{"compound": "PtRhIr2", "space_group": "No. 119", "method": "r2SCAN-L", "density of states within about 0.2 eV of the Fermi level [states/eV per atom]": 1.097, "mean Fermi velocity [10⁵ m/s]": 4.591}
{"compound": "InPd3Mg4", "space_group": "No. 123", "method": "r2SCAN+D3(BJ)", "density of states within about 0.2 eV of the Fermi level [states/eV per atom]": 0.326}
{"compound": "Au3Ru", "space_group": "No. 187", "method": "HSE", "density of states within about 0.2 eV of the Fermi level [states/eV per atom]": 0.411, "spin polarisation near the Fermi level [%]": -21.77, "largest spin moment on one atom [μB]": 1.981}
{"compound": "Fe2Zn2Ge", "space_group": "P-3m1", "method": "HSEsol", "density of states within about 0.2 eV of the Fermi level [states/eV per atom]": 0.244, "spin polarisation near the Fermi level [%]": -23.51, "largest spin moment on one atom [μB]": 2.863}
{"compound": "FeMnNb", "space_group": "No. 74", "method": "revTPSS", "density of states within about 0.2 eV of the Fermi level [states/eV per atom]": 1.273}
{"compound": "Cu3Au-type Cu3Pt", "system": "+2.4% biaxial strain parallel to (001)", "method": "r²SCAN", "density of states within about 0.2 eV of the Fermi level [states/eV per atom]": 0.422, "mean Fermi velocity [10⁵ m/s]": 6.235, "energy relative to the unstrained cell [meV/atom]": 6.261, "mean in-plane stress, positive in tension [GPa]": 3.140}
{"compound": "SnZnPtRh", "space_group": "No. 47", "method": "r²SCAN", "density of states within about 0.2 eV of the Fermi level [states/eV per atom]": 0.266, "Drude plasma energy (mean over directions) [eV]": 6.597, "resistivity times mean free path, ρλ (mean over directions) [10⁻¹⁶ Ω m²]": 11.70}
{"compound": "RuWV2", "space_group": "No. 225", "system": "at a pressure of 3 GPa", "method": "LDA (VWN)", "density of states within about 0.2 eV of the Fermi level [states/eV per atom]": 0.606, "mean Fermi velocity [10⁵ m/s]": 3.130}
{"compound": "AuVTi2", "space_group": "No. 131", "method": "r2SCAN+SOC", "density of states within about 0.2 eV of the Fermi level [states/eV per atom]": 0.763}
{"compound": "FeCo2PdN", "space_group": "P4/mmm", "method": "GGA-PBEsol", "density of states within about 0.2 eV of the Fermi level [states/eV per atom]": 0.913, "spin polarisation near the Fermi level [%]": -60.94, "shear modulus (Hill average) [GPa]": 109.6, "Young's modulus (Hill average) [GPa]": 284.9, "elastic constant C11 [GPa]": 431.1, "elastic constant C12 [GPa]": 152.9}
{"compound": "BiCdCs", "space_group": "No. 129", "system": "shear strain of +3.6% between the [100] and [001] directions", "method": "GGA-PBEsol", "density of states within about 0.2 eV of the Fermi level [states/eV per atom]": 0.128, "energy relative to the unstrained cell [meV/atom]": 0.708, "shear stress [GPa]": 0.184}
{"compound": "Pb2Cr", "space_group": "No. 139", "method": "r2SCAN+SOC", "remark": "not the ground state", "density of states within about 0.2 eV of the Fermi level [states/eV per atom]": 0.584, "largest spin moment on one atom [μB]": 4.016, "largest orbital moment on one atom, in size [μB]": 0.011}
{"compound": "Al2YGe2", "space_group": "No. 164", "method": "r²SCAN", "density of states within about 0.2 eV of the Fermi level [states/eV per atom]": 0.301, "Drude plasma energy (mean over directions) [eV]": 4.803, "Drude plasma energy (in the basal plane) [eV]": 5.741, "resistivity times mean free path, ρλ (mean over directions) [10⁻¹⁶ Ω m²]": 18.03, "resistivity times mean free path, ρλ (in the basal plane) [10⁻¹⁶ Ω m²]": 12.86}
{"compound": "CuBaP", "space_group": "No. 194", "method": "vdW-DF3-opt2", "density of states within about 0.2 eV of the Fermi level [states/eV per atom]": 0.163}
{"compound": "CuSrGe3", "space_group": "No. 107", "system": "in the SrPtGe3 lattice", "method": "GGA-PBEsol", "density of states within about 0.2 eV of the Fermi level [states/eV per atom]": 0.250}
{"compound": "ordered Co2Ge0.5Si0.5", "space_group": "No. 123", "method": "r²SCAN", "density of states within about 0.2 eV of the Fermi level [states/eV per atom]": 1.003, "spin polarisation near the Fermi level [%]": -76.50, "largest spin moment on one atom [μB]": 0.760}
{"compound": "InV3", "space_group": "No. 223", "method": "optB88-vdW", "density of states within about 0.2 eV of the Fermi level [states/eV per atom]": 1.987}
{"compound": "B2 MgAu", "space_group": "No. 221", "system": "+0.75% biaxial strain parallel to (001)", "method": "r²SCAN", "density of states within about 0.2 eV of the Fermi level [states/eV per atom]": 0.270, "mean Fermi velocity [10⁵ m/s]": 14.04, "energy relative to the unstrained cell [meV/atom]": 0.252, "mean in-plane stress, positive in tension [GPa]": 0.365}
{"compound": "TiZn2Si", "space_group": "P4/mmm", "method": "HSEsol", "density of states within about 0.2 eV of the Fermi level [states/eV per atom]": 0.200, "mean Fermi velocity [10⁵ m/s]": 8.756, "shear modulus (Hill average) [GPa]": 88.22, "Young's modulus (Hill average) [GPa]": 217.1, "elastic constant C11 [GPa]": 255.2, "elastic constant C12 [GPa]": 82.68}
{"compound": "Fe3Pt", "space_group": "No. 166", "method": "HSE12s", "density of states within about 0.2 eV of the Fermi level [states/eV per atom]": 0.405, "spin polarisation near the Fermi level [%]": -43.63, "largest spin moment on one atom [μB]": 3.561, "experiment": "Fe3Pt (Cu3Au type, Pm-3m): ordered moment 2.7 μB (for Fe, 4.2 K, atomically ordered)"}
{"compound": "Rh2BaAsP", "space_group": "No. 107", "method": "rSCAN", "density of states within about 0.2 eV of the Fermi level [states/eV per atom]": 0.683}
{"compound": "Nb2TaSiC4", "space_group": "No. 156", "method": "HSE", "density of states within about 0.2 eV of the Fermi level [states/eV per atom]": 0.402}
{"compound": "AuMg2N", "space_group": "No. 160", "method": "rMGGAC", "density of states within about 0.2 eV of the Fermi level [states/eV per atom]": 0.126}
{"compound": "Ta4CP2N", "space_group": "No. 164", "method": "HSE", "density of states within about 0.2 eV of the Fermi level [states/eV per atom]": 0.359}
{"compound": "Al4CuTi", "space_group": "No. 38", "method": "r2SCAN+rVV10", "density of states within about 0.2 eV of the Fermi level [states/eV per atom]": 0.312, "Drude plasma energy (mean over directions) [eV]": 4.069, "resistivity times mean free path, ρλ (mean over directions) [10⁻¹⁶ Ω m²]": 18.57}
{"compound": "L21 AlNi2Ta", "method": "BLYP", "density of states within about 0.2 eV of the Fermi level [states/eV per atom]": 0.605, "mean Fermi velocity [10⁵ m/s]": 3.611}
{"compound": "NiSi", "space_group": "C2/m", "system": "on the lattice of PtSi", "method": "GAM", "density of states within about 0.2 eV of the Fermi level [states/eV per atom]": 0.557, "mean Fermi velocity [10⁵ m/s]": 5.559}
{"compound": "AlAg", "space_group": "No. 10", "method": "N12", "density of states within about 0.2 eV of the Fermi level [states/eV per atom]": 0.345}
{"compound": "AlWV", "space_group": "No. 107", "method": "SOGGA", "density of states within about 0.2 eV of the Fermi level [states/eV per atom]": 0.609, "mean Fermi velocity [10⁵ m/s]": 3.096, "Drude plasma energy (mean over directions) [eV]": 3.473, "Drude plasma energy (in the basal plane) [eV]": 3.277, "Drude plasma energy (along c) [eV]": 3.835, "resistivity times mean free path, ρλ (mean over directions) [10⁻¹⁶ Ω m²]": 15.67}
{"compound": "Ag4Pd2Y", "space_group": "No. 139", "method": "GGA-PBEsol", "density of states within about 0.2 eV of the Fermi level [states/eV per atom]": 0.429, "shear modulus (Hill average) [GPa]": 35.42, "Young's modulus (Hill average) [GPa]": 97.08, "elastic constant C11 [GPa]": 161.0, "elastic constant C12 [GPa]": 129.8, "elastic constant C13 [GPa]": 82.82}
{"compound": "V2CuAgO4", "space_group": "No. 187", "method": "r²SCAN", "density of states within about 0.2 eV of the Fermi level [states/eV per atom]": 0.545, "spin polarisation near the Fermi level [%]": 91.44, "largest spin moment on one atom [μB]": 1.342}
{"compound": "MgLa", "space_group": "No. 74", "system": "in the LaIn lattice", "method": "LAK", "density of states within about 0.2 eV of the Fermi level [states/eV per atom]": 0.986, "mean Fermi velocity [10⁵ m/s]": 3.060}